Simulation summary

As measured, Sn (phase not stated) has a work function of 4.4 eV (value at 0 K). We ran MVS on bct Sn(101) surface in I4/mmm, No. 139 (15.4 Å film) and found that its work function is 4.13 eV.

When Y6AuSe5(010) surface in C2/m, No. 12 (12.1 Å film) is calculated with PBEsol, the work function is 2.87 eV.

We ran HSE06 on a film with its surfaces parallel to the (10-10) planes of TaCrGe (about 12 Å thick (on the ordered crystal's own axes), with Zr for the outermost Ta) (remark: doubtful) and found that its work function is 3.86 eV.

When CaHf4Zn5(110) surface in P4/mmm, No. 123 (7.0 Å film) is calculated with HSEsol, the work function is 4.10 eV.

We ran r2SCAN on IrPtNi3Al5(110) surface in P4mm, No. 99 (4.1 Å film) and found that its work function is 4.93 eV.

We ran HSE06 on Hf5C4N(001) surface in I4/m, No. 87 (6.9 Å film) (remark: doubtful) and found that its work function is 3.33 eV.

We ran r²SCAN+rVV10 on Nb2RuSi2(100) surface in P4/mbm, No. 127 (9.1 Å film) and found that its work function is 4.42 eV.

We ran PBEsol on Mg2La3Pt2AuIn(010) surface in Amm2, No. 38 (19.7 Å film) and found that its work function is 2.86 eV.

We ran r2SCAN on Ca2Rh(111) surface in Fm-3m, No. 225 (3.9 Å film) and found that its work function is 2.68 eV.

We ran mBEEF on a film with its surfaces parallel to the (110) planes of Au8Ag (about 12 Å thick ({100} on the underlying cubic axes)) and found that its work function is 5.19 eV.

When BaAuZnIn(11-20) surface in R3m, No. 160 (4.5 Å film) is calculated with r2SCAN, the work function is 3.32 eV.

When YSc2Pd4Zn(11-20) surface in R-3m, No. 166 (11.4 Å film) is calculated with r²SCAN+SOC, the work function is 3.60 eV.

When the (100) surface of YCoGe2 in Cmcm (6.1 Å film) is calculated with r2SCAN, the work function is 4.14 eV.

We ran optPBE-vdW on Au2Cu3In(10-10) surface in P-62m, No. 189 (8.5 Å film) and found that its work function is 5.10 eV.

We ran HSE06 on YCo2In(001) surface in Pmma, No. 51 (14.1 Å film) (remark: doubtful) and found that its work function is 4.26 eV.

We ran PBEsol on Pd2AuGa2(100) surface in P4/mbm, No. 127 (7.1 Å film) and found that its work function is 4.74 eV.

We ran r2SCAN on Sc5TiIn6(001) surface in Immm, No. 71 (19.9 Å film) and found that its work function is 3.84 eV.

When the (10-10) surface of Mg6MnGa2 in P-62m (20.8 Å film) is calculated with r2SCAN (remark: not the ground state), the work function is 3.87 eV.

We ran WC on Ca6Mg2N(111) surface in Fm-3m, No. 225 (17.7 Å film) and found that its work function is 3.29 eV.

We ran PBEsol on oP10-CrB4(001) surface (4.2 Å film) and found that its work function is 4.79 eV.

We ran r2SCAN on MgAg2Cu(100) surface in I4/mmm, No. 139 (8.0 Å film) and found that its work function is 4.04 eV.

We ran HSE06 on TiTa8(110) surface in I4/mmm, No. 139 (13.9 Å film) and found that its work function is 4.97 eV.

When RhPdBi4(101) surface in P4/mmm, No. 123 (11.6 Å film) is calculated with r²SCAN+SOC, the work function is 4.16 eV.

We ran vdW-DF3-opt2 on a film with its surfaces parallel to the (001) planes of La5P4As (about 11 Å thick ({110} on the underlying cubic axes), with Sc for the outermost La) and found that its work function is 4.62 eV.

When RhTeS2(11-20) surface in R-3m, No. 166 (10.6 Å film) is calculated with PBEsol, the work function is 4.73 eV.

When Ca2Rh6B(111) surface in Fm-3m, No. 225 (14.0 Å film) is calculated with LDA, the work function is 4.23 eV.

We ran r2SCAN on ZrTi2Ni9(0001) surface in R-3m, No. 166 (18.7 Å film) and found that its work function is 4.96 eV.

When V3Rh2Pt(110) surface in P4/mmm, No. 123 (5.7 Å film) is calculated with HSE06, the work function is 4.64 eV.

When Rh2Ni(10-10) surface in P-3m1, No. 164 (6.8 Å film) is calculated with HSE06 (remark: doubtful), the work function is 4.62 eV.

We ran PBEsol on TaSi2C3(11-20) surface in P3m1, No. 156 (4.2 Å film) and found that its work function is 4.57 eV.

When TaRhNiZn(100) surface in I-4m2, No. 119 (7.7 Å film) is calculated with r²SCAN+rVV10, the work function is 4.71 eV.

When a film with its surfaces parallel to the (100) planes of V4N3 (about 8 Å thick, with Nb for the outermost V) is calculated with r2SCAN, the work function is 3.86 eV.